DFT results

Task: estimate the SevenNet-0 (machine-learned potential) result for Ga$_{7}$P$_{5}$Sb$_{2}$ [R3m, rhombohedral].
Answer: lowest optical phonon at the zone centre (negative if imaginary) 25.52 cm⁻¹

Task: estimate the MACE-MPA-0 (machine-learned potential) result for TaNb2Mn3 [I4/mmm] (I4/mmm order with 67% unlike pairs).
Answer: shear modulus (Hill average) 95.01 GPa, Young's modulus (Hill average) 253.4 GPa, highest zone-centre vibration of the computed cell 273.5 cm⁻¹, energy relative to the P4/mmm order 1.008 meV/atom, Poisson's ratio (Hill average) 0.334 and longitudinal speed of sound in a polycrystal 6.108 km/s

Q: What does LDA give for RuZn7 [Fm-3m] (+2% uniaxial strain along [001])?
A: The density of states within about 0.2 eV of the Fermi level is 0.489 states/eV per atom.

Q: What does HSE06 give for Al$_{5}$Ni$_{2}$Ti [Cm, monoclinic]?
A: The formation energy is -0.4 eV/atom.

Task: estimate the HSE06 result for AgCaSb [Pnma, orthorhombic].
Answer: computed band gap 0.5 eV

Task: estimate the MVS result for PtZn8 [I4/mmm] (+2% biaxial strain in the (001) plane).
Answer: density of states within about 0.2 eV of the Fermi level 0.221 states/eV per atom

Q: What does HSE06 give for Ru$_{8}$Pd [I4/mmm, tetragonal]?
A: The computed band gap is 0.0 eV.

Q: What does HSE06 give for Mg$_{6}$Te$_{5}$Se [C2/m, monoclinic]?
A: The computed band gap is 1.1 eV.

Task: estimate the EAM (force field) result for Ag$_{4}$Pd$_{2}$Ti [C2/m, monoclinic] (+1% strain along the [010] axis, no transverse cell relaxation) (remark: doubtful: it relaxed to a cell whose proportions differ from the given one's by over 8%).
Answer: energy relative to the unstrained cell 0.787 meV/atom and uniaxial stress, positive in tension 1.498 GPa

Q: What does PBEsol give for bcc Fe?
A: The density of states within about 0.2 eV of the Fermi level is 0.944 states/eV per atom, the mean Fermi velocity is 4.093 10⁵ m/s, the spin polarisation near the Fermi level is 46.96 % and the largest spin moment on one atom is 2.158 μB.
Experiment gives it an ordered moment of 2.2 μB (bcc, for Fe, 0 K, neutron diffraction).

Q: What does HSE06 give for Mg$_{2}$Pb$_{5}$Se$_{2}$Te$_{5}$ [R3m, rhombohedral]?
A: The lattice constant a is 4.405 Å, the lattice constant c is 76.20 Å, the density is 7.315 g/cm³, the mean distance to the nearest neighbour is 3.071 Å, the shortest distance from Se to its first shell of neighbours is 2.877 Å and the longest distance from Se to its first shell of neighbours is 3.137 Å.

Q: What does optPBE-vdW give for Pb$_{3}$SnO$_{6}$ [R3, rhombohedral]?
A: The electron effective mass is 0.70 m_e.

Task: estimate the PBEsol result for GaMnHfC [P$\bar{6}$m2, hexagonal].
Answer: formation energy -0.4 eV/atom

Q: What does PET-OMat-S+D3(BJ) (machine-learned potential) give for CHF$_{3}$ [P6$_{3}$, hexagonal] (under 3 GPa pressure)?
A: The volume is 10 Å³/atom.

Q: What does LDA give for Bi$_{2}$NaLiTe$_{4}$ [Imma, orthorhombic] (Imma-type order, 62% pairs of dissimilar atoms) (remark: doubtful: it includes the strain energy of another functional's geometry)?
A: The energy relative to the P2/m order is 59.59 meV/atom.

Q: What does r2SCAN give for TiZrGeSi$_{3}$ [C2, monoclinic] (uniaxial strain ε = +3.6% along [001])?
A: The density of states within about 0.2 eV of the Fermi level is 0.350 states/eV per atom, the energy relative to the unstrained cell is 16.89 meV/atom and the uniaxial stress, positive in tension is 9.411 GPa.